Calculated properties

crystal & symmetry & case & functional & remark & result \\
\hline
BiHf2KO6 & P4/mmm & - & MACE-MPA-0 (machine-learned potential) & - & Hill-averaged shear modulus GH 64.68 GPa; E_Hill 171.8 GPa; single-crystal elastic constant C11 289.3 GPa; single-crystal elastic constant C12 88.78 GPa; single-crystal elastic constant C13 103.0 GPa; single-crystal elastic constant C33 341.0 GPa \\
AgAu2Sn & P-6m2 & -0.8% (0001) biaxial strain & r²SCAN & - & atomic volume 21.7 Å^3/atom \\
S2Se2TaW & P3m1 & -1.5% (0001) biaxial strain & PBE+D3(BJ) & - & density of states within about 0.2 eV of the Fermi energy 0.434 states/eV per atom; strain energy 7.269 meV/atom; mean in-plane stress (negative in compression) -3.960 GPa \\
GeSe8Si2Sn & Imm2 & - & GGA-PBE & - & density of states within about 0.4 eV of the Fermi energy 0.455 states/eV per atom \\
Al3Ru2W3 & Pmm2 & - & revTPSS & - & atomic volume 14.4 Å^3/atom \\
CaFeH6Mg & F-43m & +1.5% biaxial strain parallel to (110), zero out-of-plane strain & HSEsol & - & calculated bandgap energy 3.87 eV \\
alpha-germanium nitride & - & -1.6% (0001) biaxial strain & PET-OMAD-S (machine-learned potential) & - & atomic volume 12.2 Å^3/atom \\
SnMoS4 & P-6m2 & - & PET-OMat-S+D3(BJ) (machine-learned potential) & doubtful: the cell is unstable against strain in DFT & single-crystal elastic constant C44 4.60 GPa; Poisson's ratio (Hill) 0.305 \\
Y2ScInN4 & P2/m & -1.5% biaxial strain in the (010) plane & GGA-PBEsol & - & calculated min. direct gap 0.636 eV \\
GeRu & Pnma & - & GGA-PBEsol & - & atomic volume 14.5 Å^3/atom \\
AlB5P6 & Amm2 & - & rev-vdW-DF2 & doubtful: it includes the strain energy of another functional's geometry & formation energy 0.11 eV per atom \\
zinc-blende beryllium sulfide & - & under uniaxial strain of +0.75% in the [001] direction & GGA-PBEsol & - & atomic volume 14.2 Å^3/atom \\
copper tantalum telluride (Cu3TaTe4) & P-43m & - & GGA-PBE & - & static εr 9.3 \\
Cd2CuMn & P4/mmm & -2.4% (001) biaxial strain & GGA-PBE & - & magnetic moment per atom 0.94 μB/atom \\
NbRu4TaTi2 & P4/mmm & under uniaxial strain of -2% in the [110] direction & PET-OMAD-S (machine-learned potential) & - & strain energy 3.618 meV/atom; stress along the uniaxial loading direction (positive for tension) -4.093 GPa \\
O4Sn3Zn & I4mm & - & r2SCAN+D3(BJ) & doubtful: the cell is unstable against strain in DFT & single-crystal elastic constant C11 187.7 GPa; single-crystal elastic constant C12 0.77 GPa; single-crystal elastic constant C13 7.13 GPa; single-crystal elastic constant C33 37.34 GPa; single-crystal elastic constant C44 5.38 GPa \\
calcium ferrite (CaFe2O4) & Cmcm & under uniaxial strain of -2% in the [001] direction & GGA-PBEsol & - & longest O bond length in the first coordination shell 2.092 Å; average transverse strain 0.296 % \\
MgYGaSnN4 & Pm & - & GGA-PBEsol & - & lowest optical phonon frequency at Γ (imaginary shown as negative) 96.60 cm-1 \\
BaSe2Zn & P3m1 & at a pressure of 0.5 GPa & AM05 & - & atomic volume 32.8 Å^3/atom \\
Cu6S4SeTe & P3m1 & - & MACE-MPA-0 (machine-learned potential) & - & atomic volume 19.6 Å^3/atom \\
Ge2HfO8Zr & P2 & - & r2SCAN0 & - & calculated min. direct gap 6.294 eV \\
GaInP2 & Pmmn & - & GGA-PBEsol & - & atomic volume 22.1 Å^3/atom \\
In5N2P3 & Imm2 & under uniaxial strain of -1.5% in the [100] direction & MACE-MPA-0 (machine-learned potential) & - & atomic volume 21.6 Å^3/atom \\
sodium lanthanum titanate (NaLaTi2O6) & I-42m & +1.2% (001) biaxial strain & GGA-PBEsol & - & εzz (z normal to the (001) plane) -0.804 % \\